Calculated properties

La₂Hf₂O₇ in the amorphous state, reaction Hf-O + NH3 → Hf-NH2 + H-O of one molecule with one Hf-O bond, at one 1.99 Å bond picked for a low product, with the attacked Hf bonded to 5 O, and the leaving O to 2 Hf and 2 La at angles of 95°, 124° and 127° to the bond, in the product; r²SCAN+rVV10 (remark: a learned potential made the glass; other bonds change too; the attacked bond doesn't fully break); net Bader charge of the hafnium atom under attack: 2.57 e; leaving O Bader charge: -1.38 e; Bader effective charge of the N atom originating from the molecule: -1.44 e; Bader charge of the transferred hydrogen: 0.62 e
HfSiO₄ in the amorphous state, reaction Hf-O + H2S → Hf-SH + H-O of one molecule with one Hf-O bond, at the transition state of one 1.97-Å bond, selected as giving a low product energy, whose attacked Hf carries 6 O and whose leaving O carries 2 Hf set at 107° to the bond; r²SCAN+rVV10 (remark: a learned potential made the glass; other bonds change too; the attacked bond doesn't fully break); net Bader charge of the hafnium atom under attack: 2.65 e; leaving O Bader charge: -1.21 e; Bader effective charge of the S atom originating from the molecule: -0.54 e; Bader charge of the transferred hydrogen: 0.38 e